Compound & Space group & System & Functional & μ$_{tot}$ (per 16-atom cell, 0% tensile strain) [μB] & μ$_{tot}$ (per 16-atom cell, 1% tensile strain) [μB] & μ$_{tot}$ (per 16-atom cell, 2.5% tensile strain) [μB] & μ$_{tot}$ (per 16-atom cell, 5% tensile strain) [μB] & μ$_{tot}$ (per 16-atom cell, 7.5% tensile strain) [μB] & μ$_{tot}$ (per 16-atom cell, 10% tensile strain) [μB] \\
\hline
titanium mononitride & Fm$\bar{3}$m & periodically ordered alloy containing 1 Mn_Ti per 8 Ti lattice sites, neutral Ti7MnN8 cell of symmetry Fm-3m, in tension along [100], other stresses relaxed & r²SCAN & 3.67 & 3.67 & 3.66 & 3.66 & 3.67 & 3.62 \\